{"formula": "W2Mo5", "sg": "I4/mmm", "xc": "vdW-DF3-opt1", "remark": "doubtful", "N(E) within ~0.2 eV of E_F [states/eV per atom]": 0.558}
{"formula": "Ti₄GaGeN₂ (112̄0)", "sg": "#187", "case": "7.5 Å thin film", "xc": "vdW-DF3-opt1", "N(E) within ~0.2 eV of E_F [states/eV per atom]": 0.626}
{"formula": "WRh₂ (001)", "sg": "#141", "case": "22.9 Å thin film", "xc": "DFT (LDA)", "N(E) within ~0.2 eV of E_F [states/eV per atom]": 0.789}
{"formula": "Tb₂O₃ (0001)", "sg": "#164", "case": "5.8 Å thin film", "xc": "DFT-r2SCAN", "remark": "doubtful: the cells may be in different spin or electronic states, so their differences needn't come from the stated change", "N(E) within ~0.2 eV of E_F [states/eV per atom]": 2.056, "spin polarization near E_F [%]": -100, "maximum atom-resolved spin moment [Bohr magnetons]": 5.876}
{"formula": "PdNiSn (001)", "sg": "#11", "case": "12.4 Å thin film", "xc": "DFT-PBEsol", "N(E) within ~0.2 eV of E_F [states/eV per atom]": 0.436}
{"formula": "ZrTiAg", "sg": "P4/nmm", "xc": "r²SCAN+D3(BJ)-ATM", "N(E) within ~0.2 eV of E_F [states/eV per atom]": 0.757}
{"formula": "IrRhZnGa (110)", "sg": "#216", "case": "4.2 Å thin film", "xc": "DFT-PBEsol", "N(E) within ~0.2 eV of E_F [states/eV per atom]": 1.081}
{"formula": "VPd3", "case": "(111) film, about 11 Å thick, with Zn for the outermost Pd", "xc": "DFT-HSE06", "N(E) within ~0.2 eV of E_F [states/eV per atom]": 0.449, "spin polarization near E_F [%]": 24.10, "maximum atom-resolved spin moment [Bohr magnetons]": 2.712}
{"formula": "MgPtAgGa (110)", "sg": "#216", "case": "11.1 Å thin film", "xc": "DFT-r2SCAN", "N(E) within ~0.2 eV of E_F [states/eV per atom]": 0.316}
{"formula": "Co4PtNi", "sg": "P6/mmm", "xc": "DFT-HSE06", "remark": "doubtful: the cells may be in different spin or electronic states, so their differences needn't come from the stated change", "N(E) within ~0.2 eV of E_F [states/eV per atom]": 0.338, "spin polarization near E_F [%]": -38.63, "maximum atom-resolved spin moment [Bohr magnetons]": 2.209}
{"formula": "Pt₂GaSi", "sg": "#11", "xc": "DFT-HSE06", "N(E) within ~0.2 eV of E_F [states/eV per atom]": 0.180}
{"formula": "LiNi₂Si (110)", "sg": "#225", "case": "9.7 Å thin film", "xc": "DFT-HSE06", "N(E) within ~0.2 eV of E_F [states/eV per atom]": 0.413}
{"formula": "Nb₄W₃ (010)", "sg": "#8", "case": "8.0 Å thin film", "xc": "DFT-PBEsol", "N(E) within ~0.2 eV of E_F [states/eV per atom]": 1.030}
{"formula": "Ga₈Sn (101)", "sg": "#139", "case": "8.0 Å thin film", "xc": "DFT-PBEsol", "remark": "doubtful", "N(E) within ~0.2 eV of E_F [states/eV per atom]": 0.444}
{"formula": "NiSnSb₂ (112̄0)", "sg": "#156", "case": "6.1 Å thin film", "xc": "mBEEF", "N(E) within ~0.2 eV of E_F [states/eV per atom]": 0.692}
{"formula": "BaGa3", "sg": "P63/mmc", "case": "(10-11) surface, 7.3 Å film", "xc": "DFT-r2SCAN", "N(E) within ~0.2 eV of E_F [states/eV per atom]": 0.502}
{"formula": "RuZn₂Si (101̄0)", "sg": "#194", "case": "3.4 Å thin film", "xc": "BEEF-vdW", "remark": "doubtful", "N(E) within ~0.2 eV of E_F [states/eV per atom]": 0.424}
{"formula": "V₈Mo (100)", "sg": "#139", "case": "13.4 Å thin film", "xc": "DFT-r2SCAN", "N(E) within ~0.2 eV of E_F [states/eV per atom]": 1.160}
{"formula": "B2 LiTl (110)", "case": "7.2 Å thin film", "xc": "mBEEF", "N(E) within ~0.2 eV of E_F [states/eV per atom]": 0.434}
{"formula": "Nb₅Mo₄Al", "sg": "#123", "xc": "DFT-PBEsol", "N(E) within ~0.2 eV of E_F [states/eV per atom]": 0.569, "G_VRH [GPa]": 78.43, "aggregate Young's modulus Y (VRH) [GPa]": 209.2, "elastic modulus C11 [GPa]": 353.2, "elastic modulus C12 [GPa]": 144.8, "elastic modulus C13 [GPa]": 142.5}
{"formula": "RhPt3", "sg": "I4/mmm", "case": "(100) surface, 9.7 Å film", "xc": "r²SCAN+SOC", "N(E) within ~0.2 eV of E_F [states/eV per atom]": 1.642}
{"formula": "AuCu₂Sn₃ (112̄0)", "sg": "#148", "case": "3.6 Å thin film", "xc": "DFT-r2SCAN", "N(E) within ~0.2 eV of E_F [states/eV per atom]": 0.602}
{"formula": "Mg₂LaPd", "sg": "#63", "xc": "MVS", "N(E) within ~0.2 eV of E_F [states/eV per atom]": 0.481}
{"formula": "CoCrP₂", "sg": "#11", "xc": "DFT (LDA)", "N(E) within ~0.2 eV of E_F [states/eV per atom]": 0.642}